DFT results

Task: estimate the DFT (r2SCAN) result for Ta substituting for V in CaPd3V4O12 (space group Im-3) (1 in 8).
Answer: electronic DOS in a window of about ±0.4 eV centered on the Fermi energy 0.363 states/eV per atom, spin polarization P close to the Fermi level 83.65 %, M_tot per cell 8 μB and maximum atom-resolved spin moment 1.093 μB

Task: estimate the hybrid DFT (HSE06) result for intermetallic CaNi₂In₂ (space group I4/mmm).
Answer: electronic DOS in a window of about ±0.4 eV centered on the Fermi energy 0.446 states/eV per atom

Q: What does DFT (r2SCAN) give for intermetallic LaGa₃ (space group P6₃/mmc)?
A: The electronic DOS in a window of about ±0.4 eV centered on the Fermi energy is 0.295 states/eV per atom.

Q: What does DFT-PBEsol give for α-FeMoO₄?
A: The electronic DOS in a window of about ±0.4 eV centered on the Fermi energy is 0.366 states/eV per atom, the spin polarization P close to the Fermi level is -99.36 % and the maximum atom-resolved spin moment is 3.411 μB.

Task: estimate the hybrid DFT (HSE06) result for intermetallic Sr₅Ca₂ (space group C2/m).
Answer: electronic DOS in a window of about ±0.4 eV centered on the Fermi energy 0.991 states/eV per atom

Q: What does hybrid DFT (HSE06) give for a neutral Mo antisite on the Nb site (Mo_Nb) (site 1 of 4) in intermetallic Nb₇Mo (space group P4/mmm) (32 atoms per supercell)?
A: The electronic DOS in a window of about ±0.4 eV centered on the Fermi energy is 1.050 states/eV per atom.

Task: estimate the hybrid DFT (HSE06) result for intermetallic MoNi₇ (space group Fm3̄m).
Answer: electronic DOS in a window of about ±0.4 eV centered on the Fermi energy 0.438 states/eV per atom, spin polarization P close to the Fermi level 50.48 % and maximum atom-resolved spin moment 1.254 μB

Q: What does DFT-PBEsol give for the neutral N interstitial (Nᵢ) in iron gallium silicide (Fe₂GaSi) (space group P4/mmm) (32 atoms per supercell)?
A: The electronic DOS in a window of about ±0.4 eV centered on the Fermi energy is 0.691 states/eV per atom and the maximum atom-resolved spin moment is 0.000 μB.

Task: estimate the DFT (r2SCAN) result for a neutral Al antisite on the Zr site (Al_Zr) (site 5 of 5) in intermetallic Zr₁₂AgAl₃ (space group P4/mmm) (32 atoms per supercell).
Answer: electronic DOS in a window of about ±0.4 eV centered on the Fermi energy 0.912 states/eV per atom

Task: estimate the HSE12 result for lanthanum copper germanide (LaCu₃Ge₂) (space group P6₃/mmc).
Answer: electronic DOS in a window of about ±0.4 eV centered on the Fermi energy 0.293 states/eV per atom

Task: estimate the DFT (r2SCAN) result for potassium silver fluoride (K₃Ag₂F₇) (space group Ccce).
Answer: electronic DOS in a window of about ±0.4 eV centered on the Fermi energy 0.254 states/eV per atom

Task: estimate the rVV10 result for Cr on the Ti site (Cr_Ti) in 1T-TiS₂ (substitution level 1/9) (remark: doubtful: the moment doesn't fit the electron count, so bands are partly filled on this k-mesh).
Answer: electronic DOS in a window of about ±0.4 eV centered on the Fermi energy 0.259 states/eV per atom, spin polarization P close to the Fermi level 34.50 %, M_tot per cell 2.631 μB and maximum atom-resolved spin moment 2.415 μB

Q: What does hybrid DFT (HSE06) give for a neutral Ru-on-Nb antisite (next to 4 Nb and 4 Ru) in Nb3Ru (space group P4/mmm) (32-atom cell)?
A: The electronic DOS in a window of about ±0.4 eV centered on the Fermi energy is 0.512 states/eV per atom.

Task: estimate the DFT (LDA) result for a neutral Nb antisite on the Pd site (Nb_Pd) in intermetallic NbFe₄Pd (space group F4̄3m) (24 atoms per supercell).
Answer: electronic DOS in a window of about ±0.4 eV centered on the Fermi energy 1.140 states/eV per atom, spin polarization P close to the Fermi level -9.86 %, M_tot per cell 23.14 μB and maximum atom-resolved spin moment 1.564 μB

Task: estimate the DFT (r2SCAN) result for intermetallic SrMg₈Zn₄ (space group C2/m) (remark: doubtful).
Answer: electronic DOS in a window of about ±0.4 eV centered on the Fermi energy 0.361 states/eV per atom

Task: estimate the DFT (r2SCAN) result for Nb4RuIrCo6 (space group P2/m).
Answer: electronic DOS in a window of about ±0.4 eV centered on the Fermi energy 1.403 states/eV per atom and excess enthalpy over a mechanical mixture of R3̄m Nb₂IrCo₃ and R3̄m Nb₂RuCo₃ 1.153 meV per atom

Q: What does r2SCAN-L give for intermetallic Zr₂InAl (space group P4/mmm)?
A: The electronic DOS in a window of about ±0.4 eV centered on the Fermi energy is 0.636 states/eV per atom.

Task: estimate the r2SCAN+SOC result for a neutral C antisite on the N site (C_N) (site 3 of 3) in HfTi₅C₃N₃ (space group P4mm) (48 atoms per supercell).
Answer: electronic DOS in a window of about ±0.4 eV centered on the Fermi energy 0.290 states/eV per atom

Task: estimate the r2SCAN+SOC result for a neutral Nb vacancy defect (Vac_Nb) (site 3 of 5) in TaNb₇AsP₇ (space group P2) (32 atoms per supercell).
Answer: electronic DOS in a window of about ±0.4 eV centered on the Fermi energy 0.391 states/eV per atom

Task: estimate the r2SCAN+SOC result for a neutral Cu vacancy defect (Vac_Cu) (next to 4 Cu, 4 Mo and 4 Pt) in intermetallic Mo₃Pt₂Cu₃ (space group P4̄m2) (32 atoms per supercell).
Answer: electronic DOS in a window of about ±0.4 eV centered on the Fermi energy 0.633 states/eV per atom

Q: What does DFT-PBEsol give for Ni on the Rh site (Ni_Rh) in intermetallic MoIr₂Rh (space group Cmcm) (substitution level 1/8)?
A: The electronic DOS in a window of about ±0.4 eV centered on the Fermi energy is 0.720 states/eV per atom.

Task: estimate the WC result for Y₄Si₃Ge₃ (space group Cm).
Answer: electronic DOS in a window of about ±0.4 eV centered on the Fermi energy 0.363 states/eV per atom

Task: estimate the DFT (r2SCAN) result for barium lanthanum zinc silicide (BaLaZn₂Si₂) (space group P3̄m1).
Answer: electronic DOS in a window of about ±0.4 eV centered on the Fermi energy 0.472 states/eV per atom

Q: What does hybrid DFT (HSE06) give for a neutral Al antisite on the Si site (Al_Si) in lanthanum gold aluminum silicide (La₃AuAl₃Si₂) (space group P31m) (27 atoms per supercell)?
A: The electronic DOS in a window of about ±0.4 eV centered on the Fermi energy is 0.352 states/eV per atom.